Computed values

Within HSE06-D3(BJ)//r²SCAN+rVV10, the reaction MoO2Cl2 → MoO2Cl* + Cl* at a full inhibitor layer of bis(dimethylamino)dimethylsilane (bound by SiMe2(NMe2)2 + H* → SiC4H12N* + C2H7N; 1.7 per nm²), less one molecule per cell, on amorphous HfO$_2$ with 6.7 OH per 100 Å² of surface (1.19 nm² cell) (remark: not checked against measurements; in the adsorbed product the ligand only bridges to the surface; one patch of a glass that a learned potential made) is found to have a reaction energy before product desorption, relative to the separated reactants of -1.54 eV.
Within transition-state theory on rev-vdW-DF2//r²SCAN+rVV10, the reaction CHO2* + H2 → HCOOH + H* at a full inhibitor layer of HCOOH (bound by HCOOH → CHO2* + ½ H2; 7.4 per nm²) on clean (110) facet of W (1.48 nm² cell, gas at 10 Pa) (remark: r2SCAN+rVV10 missed its lab check on layers' densities and losses; a higher saddle may lie on the way) is found to have an Arrhenius activation energy of the surface reaction starting from the adsorbed state at 250 °C of 0.92 eV, a log10 of the surface reaction rate constant relative to the adsorbed state, k in s⁻¹, T = 250 °C of 2.8, a common logarithm of the rate coefficient for the reverse process (per second) at 250 °C of 12.9 and a lg of the reactive collision probability at the surface at 250 °C of -15.2.
The reaction Ge-H* + RuO4 → Ge-(RuO4·H)* on Ge(100) (2×1) reconstructed surface with every dimer atom capped by one H (1.28 nm² cell) was studied in r²SCAN+rVV10 (remark: not checked against measurements), where its ΔE, separated reactants → adsorbed products, annealed surface equals -2.65 eV.
The reaction Ru(acac)3 → Ru(acac)2* + acac* (Ru(acac)3 = tris(acetylacetonato)ruthenium) on bare Co(0001) (1.47 nm² cell) was studied in optB88-vdW//r²SCAN+rVV10 (remark: r2SCAN+rVV10 missed its lab check on barriers; from a constrained structure, not a true saddle), where its E$_{TS}$ relative to the separated reactants equals -1.90 eV.
Within transition-state theory on optB88-vdW//r²SCAN+rVV10, tetrakis(dimethylamido)hafnium adsorbed on a full inhibitor layer of 1,3-diisopropylimidazol-2-ylidene (bound by IiPr → IiPr*; 1.3 per nm²) on clean (111) facet of Cu (1.48 nm² cell) (remark: not checked against measurements; with estimated vibrations) is found to have a molecular desorption activation energy from the local Arrhenius slope at 250 °C of 1.03 eV, a log10 of the molecular desorption rate constant in s⁻¹ at 150 °C of 6.9, a log10 of the molecular desorption rate constant in s⁻¹ at 250 °C of 9.2 and a log10 of the molecular desorption rate constant in s⁻¹ at 350 °C of 10.8.
Within transition-state theory on r²SCAN+rVV10, bis(ethylcyclopentadienyl)ruthenium adsorbed on a full inhibitor layer of phenol (bound by phenol → C6H5O* + H*; 1.7 per nm²) on a-Si$_3$N$_4$ surface bearing 4.3 NH$_2$ groups and 4.3 NH groups per nm² (1.16 nm² cell) (remark: not checked against measurements; one patch of a glass that a learned potential made; the slab has a lower form; with estimated vibrations) is found to have a molecular desorption activation energy from the local Arrhenius slope at 250 °C of 0.96 eV, a lg(A/s⁻¹) for desorption of the undissociated molecule, T = 250 °C of 18.2, a log10 of the molecular desorption rate constant in s⁻¹ at 150 °C of 6.8, a log10 of the molecular desorption rate constant in s⁻¹ at 250 °C of 9.0 and a log10 of the molecular desorption rate constant in s⁻¹ at 350 °C of 10.5.
MoOCl4 adsorbed on chlorine-functionalized SiO$_2$(101) in the α-cristobalite phase with 4.9 Cl per nm² (1.63 nm² cell) was studied in r²SCAN+rVV10, where its shortest adsorbate–surface Mo–Cl distance (Mo of the adsorbate, Cl of the surface) equals 3.31 Å and its adsorbate net charge from Bader analysis equals -0.02 e.
Within r²SCAN+rVV10, the reaction Si-H* + RuCp2 → Si-Ru(C5H5)* + CpH (with further changes of bonds; RuCp2 = bis(cyclopentadienyl)ruthenium) on Si(100)(2×1) saturated with one OH/H pair per dimer (all OH on one side of the row) (1.18 nm² cell) (remark: other bonds change too) is found to have a length of the new Ru-Si bond in the product of 2.36 Å.
Within transition-state theory on optB88-vdW//r²SCAN+rVV10, the reaction Mo(cht)(CO)3 → Mo(cht)(CO)2* + CO* (and then CO leaves to the gas; Mo(cht)(CO)3 = tricarbonyl(cycloheptatriene)molybdenum) at a full inhibitor layer of bis(dimethylamino)dimethylsilane (bound by SiMe2(NMe2)2 → SiC4H12N* + C2H6N*; 1.1 per nm²), less one molecule per cell, on clean TiN(100) (1.78 nm² cell, gas at 10 Pa) (remark: not checked against measurements; a spectator ligand has slipped on or left its metal; with estimated vibrations) is found to have a log10(net TOF / s⁻¹) at 150 °C, without competing reactions of 4.2, a log10(net TOF / s⁻¹) at 250 °C, without competing reactions of 4.1 and a log10(net TOF / s⁻¹) at 350 °C, without competing reactions of 4.1.
Within optB88-vdW//r²SCAN+rVV10, the reaction C4H9S* → C4H9* + S* at a full inhibitor layer of butanethiol (bound by BuSH → C4H9S* + ½ H2; 5.7 per nm²) on bare Ir(111) (1.59 nm² cell) (remark: r2SCAN+rVV10 missed its lab check on layers' densities and losses; the products may lie far above their lowest places) is found to have a reaction energy excluding product desorption of 0.10 eV.
Within transition-state theory on HSE06-D3(BJ)//r²SCAN+rVV10, the reaction MoCl5 → MoCl4* + Cl* at a full inhibitor layer of phenylphosphonic acid (bound by PhPO3H2 + OH* → PC6H6O3* + H2O; 3.6 per nm²), less one molecule per cell, on amorphous Al$_2$O$_3$ with 7.2 OH per 100 Å² of surface (1.11 nm² cell, gas at 10 Pa) (remark: not checked against measurements; an unconfirmed saddle; one patch of a glass that a learned potential made; the product can fall back, so it assumes a further step that takes 1 s; the reference layer relaxed to a lower form; the slab has a lower form; with estimated vibrations) is found to have a log10(net TOF / s⁻¹) at 250 °C, without competing reactions of -20.1, a log10(net TOF / s⁻¹) at 400 °C, without competing reactions of -18.7 and a log10(net TOF / s⁻¹) at 550 °C, without competing reactions of -17.8.
Within transition-state theory on rev-vdW-DF2//r²SCAN+rVV10, the reaction Ru(tmm)(CO)3 → Ru(tmm)(CO)2* + CO (Ru(tmm)(CO)3 = tricarbonyl(trimethylenemethane)ruthenium) at a full inhibitor layer of aniline (bound by aniline + OH* → C6H6N* + H2O; 4.3 per nm²) on amorphous InGaZnO4 with 6.9 OH per nm² (1.16 nm² cell, gas at 10 Pa) (remark: not checked against measurements; from a constrained structure, not a true saddle; one patch of a glass that a learned potential made; the final products' energy is unknown; the slab has a lower form; with estimated vibrations) is found to have a log10(net TOF / s⁻¹) at 150 °C, without competing reactions of -50.3, a log10(net TOF / s⁻¹) at 250 °C, without competing reactions of -40.8 and a log10(net TOF / s⁻¹) at 350 °C, without competing reactions of -34.3.
Within optB88-vdW//r²SCAN+rVV10, the reaction HfCl4 → HfCl3* + Cl* at a full inhibitor layer of (dimethylamino)trimethylsilane (bound by SiMe3(NMe2) + H* → SiC3H9* + C2H7N; 2.8 per nm²) on hydroxylated (0001) surface of wurtzite ZnO with 5.6 bridging OH groups per nm² (1.44 nm² cell) (remark: not checked against measurements; a product has no bond to the surface, and might desorb; a surface atom is drawn up, over an unknown barrier; the polar slab has an unscreened field) is found to have a reaction energy before product desorption, relative to the separated reactants of -0.68 eV.
HfCl4 adsorbed on a full inhibitor layer of (dimethylamino)trimethylsilane (bound by SiMe3(NMe2) → SiC3H9* + C2H6N*; 1.1 per nm²), less one molecule per cell, on Ru(0001) + (2×2)-O_hcp at θ = 1/4 (1.76 nm² cell) was studied in r²SCAN+rVV10, where its shortest adsorbate–surface Cl–Ru distance (Cl of the adsorbate, Ru of the surface) equals 2.48 Å, its shortest adsorbate–surface Hf–Ru distance (Hf of the adsorbate, Ru of the surface) equals 2.69 Å, its shortest adsorbate–surface Hf–O distance (Hf of the adsorbate, O of the surface) equals 2.02 Å, its Δz of the precursor's Hf from the undisturbed layer's top heavy atom, positive above it equals -1.2 Å and its adsorbate net charge from Bader analysis equals -0.10 e.
Within transition-state theory on rev-vdW-DF2//r²SCAN+rVV10, H2 adsorbed on a-Ta$_2$O$_5$/O-MoH(C$_5$H$_5$)$_2$* with 4.7 OH nm⁻², formed via O-H* + MoCp2H2 → O-MoH(C$_5$H$_5$)$_2$* + H$_2$ (1.27 nm² cell, gas at 10 Pa) (remark: not checked against measurements; one patch of a glass that a learned potential made; the precursor's own reaction is doubtful; the slab has a lower form) is found to have a log10(θ) at adsorption-desorption equilibrium for the intact molecule, 250 °C, reactions ignored of -8.0.
MoO2Cl2 adsorbed on a full inhibitor layer of aniline (bound by aniline + OH* → C6H6N* + H2O; 3.6 per nm²), less one molecule per cell, on wurtzite CoO(0001) with 5.7 bridging OH per nm² (a model of cobalt's native oxide) (1.40 nm² cell) was studied in transition-state theory on rev-vdW-DF2//r²SCAN+rVV10 (remark: not checked against measurements; this method nearly closes the oxide's gap; with estimated vibrations), where its molecular desorption activation energy from the local Arrhenius slope at 400 °C equals 1.92 eV, its log10 of the molecular desorption rate constant in s⁻¹ at 250 °C equals -0.8, its log10 of the molecular desorption rate constant in s⁻¹ at 400 °C equals 3.3 and its log10 of the molecular desorption rate constant in s⁻¹ at 550 °C equals 5.9.